Calculated properties

* Cu7Ag2Au3 [P-4m2, #115]: AM05 (remark: doubtful) electronic density of states near the Fermi level (within about 0.4 eV) 0.247 states/eV per atom
* Pb3Si3C4Ge2 [P3m1, #156], under 20 GPa pressure: PBEsol electronic density of states near the Fermi level (within about 0.4 eV) 0.171 states/eV per atom
* WO2 [Pa-3]: vdW-DF-cx electronic density of states near the Fermi level (within about 0.4 eV) 0.983 states/eV per atom
* Sn3Co [P42/mnm, #136]: PBE electronic density of states near the Fermi level (within about 0.4 eV) 0.926 states/eV per atom, electron spin polarization in an energy window around EF -29.05 %, largest on-site spin moment 0.714 Bohr magnetons
* Ag2RbCsF6 [P4/mmm, #123], P4/mmm atomic arrangement with 33% mixed pairs: revTPSS (remark: doubtful: the cells may differ in a second way, such as a distortion that only some of them made, so their differences needn't come from the stated change) electronic density of states near the Fermi level (within about 0.4 eV) 0.278 states/eV per atom
* VNbTiN3 [C2/m, #12]: revTPSS electronic density of states near the Fermi level (within about 0.4 eV) 0.523 states/eV per atom
* Fe4Se3F5 [Cmcm, #63]: r²SCAN (remark: not the ground state) electronic density of states near the Fermi level (within about 0.4 eV) 0.380 states/eV per atom, electron spin polarization in an energy window around EF -32.15 %, largest on-site spin moment 3.545 Bohr magnetons
* MnFeNi2P2 [Pmn21]: LDA electronic density of states near the Fermi level (within about 0.4 eV) 0.727 states/eV per atom, electron spin polarization in an energy window around EF -47.50 %, largest on-site spin moment 2.401 Bohr magnetons
* NbV2TiO8 [Cmmm, #65]: r²SCAN electronic density of states near the Fermi level (within about 0.4 eV) 0.310 states/eV per atom, electron spin polarization in an energy window around EF 98.32 %, largest on-site spin moment 1.418 Bohr magnetons
* TaNb2GeO8 [Pmm2, #25]: PBEsol (remark: doubtful: the average over energy may be far from the value at the Fermi level itself, and can even change the other way) electronic density of states near the Fermi level (within about 0.4 eV) 0.358 states/eV per atom
* MoNbS3Se [P3m1, #156], under 6 GPa pressure: GFN1-xTB (tight binding) electronic density of states near the Fermi level (within about 0.4 eV) 0.521 states/eV per atom
* Mo3O [P-31c, #163], under 1.5 GPa pressure: PBE electronic density of states near the Fermi level (within about 0.4 eV) 0.794 states/eV per atom